amorphous indium gallium oxide with an atomic In:Ga ratio of 1:1, O atom (bonded to 2 In and 2 Ga at 1.88 to 2.23 Å), quenched, defect-free, sample ID 2
functional: r2SCAN with semicore states
remark: such values missed their lab check; a learned potential made the glass
quadrupole coupling C_Q of ¹⁷O: -1.84 MHz

underdense amorphous InGaZnO$_{4}$ of density 4.75 g/cm³, O atom (bonded to 1 In, 1 Ga and 1 Zn; 3.60 Å from the defect) at an O vacancy holding two H (charge 0; as two H on metals; the missing O was bonded to 2 In and 1 Ga; nearest metals Ga at 1.7 Å, In at 2.0 Å, In at 2.4 Å, Ga at 3.3 Å and Zn at 3.8 Å)
functional: LAK on r2SCAN geometries
remark: such values missed their lab check; a learned potential made the glass
quadrupole coupling C_Q of ¹⁷O: 3.66 MHz

amorphous oxide with a metal composition of In:Ga:Zn = 3:1:2, O atom (bonded to 2 In and 2 Zn; 3.40 Å from the defect) at interstitial H (charge -1; as H on metal; nearest metals In at 1.8 Å, In at 2.0 Å, In at 2.8 Å, In at 3.0 Å and In at 3.4 Å)
functional: DFT-r2SCAN
remark: such values missed their lab check; a learned potential made the glass; usually not the lowest form at this charge; includes a lasting rearrangement of the glass
quadrupole coupling C_Q of ¹⁷O: 2.89 MHz
field-gradient asymmetry η: 0.79

amorphous oxide with a metal composition of In:Ga:Zn = 4:2:3, O atom (bonded to 2 In and 1 Ga; 3.24 Å from the defect) at interstitial H (charge -1; as a hydroxyl; nearest metals Zn at 2.3 Å, Zn at 2.3 Å, Zn at 2.5 Å, In at 2.7 Å and In at 3.1 Å)
functional: HSE06 on r2SCAN geometries
remark: such values missed their lab check; a learned potential made the glass; it may ionize in a larger cell; metals trap two of the electrons, and in HSE06 such forms are almost never as stable as charge +1
quadrupole coupling C_Q of ¹⁷O: 5.77 MHz

amorphous In-Ga-Zn oxide (In:Ga:Zn = 5:1:6), O atom (bonded to 3 In and 1 Zn at 2.01 to 2.32 Å), defect-free, quenched sample 4
functional: LAK on r2SCAN geometries
remark: such values missed their lab check; a learned potential made the glass
quadrupole coupling C_Q of ¹⁷O: 3.56 MHz

amorphous indium gallium oxide with an atomic In:Ga ratio of 3:1, O atom (bonded to 4 In at 2.13 to 2.40 Å), quenched, defect-free, sample ID 3
functional: DFT-r2SCAN
remark: such values missed their lab check; a learned potential made the glass
quadrupole coupling C_Q of ¹⁷O: -1.90 MHz
field-gradient asymmetry η: 0.81

amorphous oxide with a metal composition of In:Ga:Zn = 1:3:6, O atom (bonded to 2 In, 1 Ga and 1 Zn; 3.40 Å from the defect) at an O vacancy holding one H (charge -1; as H on metal; the missing O was bonded to 1 In, 1 Ga and 1 Zn; nearest metals Ga at 2.1 Å, Zn at 2.3 Å, Zn at 3.1 Å, In at 3.4 Å and Zn at 3.5 Å)
functional: DFT-r2SCAN
remark: such values missed their lab check; a learned potential made the glass; it may ionize in a larger cell; metals trap two of the electrons, and in HSE06 such forms are almost never as stable as charge +1
quadrupole coupling C_Q of ¹⁷O: 4.13 MHz
field-gradient asymmetry η: 0.42

amorphous In-Zn oxide (In:Zn = 1:1), O atom (bonded to 3 In and 1 Zn; 2.46 Å from the defect) at an O vacancy holding two H (charge 0; as two H on metals; the missing O was bonded to 3 In and 1 Zn; nearest metals Zn at 1.9 Å, In at 2.1 Å, In at 2.2 Å, In at 2.7 Å and Zn at 3.2 Å)
functional: HSE06 on r2SCAN geometries
remark: such values missed their lab check; a learned potential made the glass
quadrupole coupling C_Q of ¹⁷O: 1.52 MHz

Ga$_{2}$O$_{3}$ with an amorphous structure, O atom (bonded to 4 Ga at 1.93 to 2.17 Å), quenched, defect-free, sample ID 3
functional: DFT-r2SCAN
remark: such values missed their lab check; a learned potential made the glass
quadrupole coupling C_Q of ¹⁷O: 3.40 MHz
field-gradient asymmetry η: 0.50

amorphous gallium zinc oxide with an atomic Ga:Zn ratio of 1:2, O atom (bonded to 2 Ga and 2 Zn; 3.69 Å from the defect) at an O vacancy holding two H (charge +2; as one H on metal and a hydroxyl; the missing O was bonded to 1 Ga and 3 Zn; nearest metals Ga at 1.9 Å, Zn at 1.9 Å, Zn at 2.1 Å, Zn at 2.8 Å and Zn at 3.3 Å)
functional: DFT-r2SCAN
remark: such values missed their lab check; a learned potential made the glass
quadrupole coupling C_Q of ¹⁷O: 3.77 MHz
field-gradient asymmetry η: 0.36

amorphous oxide with a metal composition of In:Ga:Zn = 3:1:1, O atom (bonded to 2 In and 2 Ga at 1.83 to 2.38 Å), quenched, defect-free, sample ID 1
functional: r2SCAN with semicore states
remark: such values missed their lab check; a learned potential made the glass
quadrupole coupling C_Q of ¹⁷O: 2.04 MHz

amorphous oxide with a metal composition of In:Ga:Zn = 5:1:3, O atom (bonded to 1 In, 1 Ga and 2 Zn at 1.85 to 2.30 Å), quenched, defect-free, sample ID 2
functional: HSE06 on r2SCAN geometries
remark: such values missed their lab check; a learned potential made the glass
quadrupole coupling C_Q of ¹⁷O: 4.21 MHz